strontium indium oxide (SrIn2O4) in P21, #4 / DFT-r2SCAN / calculated density: 5.867 g/cm^3 / average nearest-neighbour interatomic distance: 2.132 Å / unit cell dimension a: 5.781 Å / lattice constant b: 9.685 Å / unit cell dimension c: 7.718 Å / β (conventional cell): 92.65 degrees
Sn2Li2CaSr in P-3m1, #164 / DFT-PBEsol / calculated density: 4.019 g/cm^3 / average nearest-neighbour interatomic distance: 3.009 Å / unit cell dimension a: 4.895 Å / unit cell dimension c: 7.545 Å / average Li-site bond length (first coordination sphere): 2.971 Å
PbMg2GeAs4 in I-4, #82 / DFT-HSE06 / calculated density: 4.852 g/cm^3 / average nearest-neighbour interatomic distance: 2.519 Å / unit cell dimension a: 6.051 Å / unit cell dimension c: 11.74 Å / mean bond length between the Pb site and its 4 nearest neighbours: 2.699 Å
GaAl3Sb3As in Pm / DFT-r2SCAN / calculated density: 4.427 g/cm^3 / average nearest-neighbour interatomic distance: 2.575 Å / unit cell dimension a: 7.410 Å / lattice constant b: 4.277 Å / unit cell dimension c: 7.415 Å / β (conventional cell): 109.4 degrees